{"formula": "tetragonal ordered In₀.₈Ga₀.₂P₀.₈As₀.₂", "sg": "I-4m2", "case": "As_In⁰ (next to 4 P), supercell of 30 atoms", "xc": "r2SCAN", "mean outward shift of the defect site's first shell of neighbours [Å]": -0.004, "largest shift of a host atom [Å]": 0.017}
{"formula": "orthorhombic BaSnO₃", "sg": "Imma", "case": "In_Sn, 1 of 6 replaced", "xc": "SevenNet-l3i5+D3(BJ) (machine-learned potential)", "remark": "doubtful", "substitution energy [eV]": 1.83}
{"formula": "CsCrSe2", "sg": "R-3m", "case": "(11-20) surface, 5.8 Å film", "xc": "r2SCAN", "work function [eV]": 3.29}
{"formula": "PtTeCl₂", "case": "Te_Pt⁰ in a sheet, supercell of 32 atoms", "xc": "HSE06", "computed widest gap near the Fermi level [eV]": 2.372, "computed gap between filled and empty levels [eV]": 2.372}
{"formula": "Mg3YCu3", "case": "(0001) film, about 9 Å thick (on the ordered crystal's own axes), with Li for the outermost Mg", "xc": "HSE12s", "work function [eV]": 3.26}
{"formula": "Sc2SeS", "sg": "P63/mmc", "xc": "MS-B86bl", "density of states within about 0.4 eV of the Fermi level [states/eV per atom]": 0.381}
{"formula": "monoclinic In₂GeTe₆", "sg": "C2/c", "case": "(010) facet, slab thickness = 13.4 Å", "xc": "vdW-DF2", "work function [eV]": 5.02}
{"formula": "tetragonal RuCoCu₂", "sg": "P4/mmm", "case": "(110) facet, slab thickness = 7.1 Å", "xc": "PBEsol", "net moment [μB/atom]": 0.69}
{"formula": "triclinic Tl₃TiOF₅", "sg": "P1", "case": "Sb_Ti, 1 of 4 replaced", "xc": "HSE06", "remark": "doubtful: two programs disagree under PBEsol", "substitution energy [eV]": 7.38}
{"formula": "orthorhombic CaIrIn₄", "sg": "Pmma", "case": "(001) facet, slab thickness = 22.3 Å", "xc": "LDA", "remark": "doubtful: it includes the strain energy of another functional's geometry", "surface energy [J/m2]": 1.13}
{"formula": "monoclinic VTaO₄", "sg": "P2₁/c", "case": "(010) facet, slab thickness = 9.4 Å", "xc": "HSE06", "electron affinity [eV]": 4.55}
{"formula": "cubic VMnFeCo", "sg": "F-43m", "case": "v_Co⁰, supercell of 32 atoms", "xc": "PBEsol", "remark": "doubtful", "density of states within about 0.4 eV of the Fermi level [states/eV per atom]": 0.726, "spin polarisation near the Fermi level [%]": -18.80, "net spin moment of the cell [μB]": 36.33, "largest spin moment on one atom [μB]": 2.249}